Compound; Space group; Theory; Magnetic moment [μ_B/atom]
Y2Ir3Al9; Cmcm, No. 63; DFT (r2SCAN); 0.00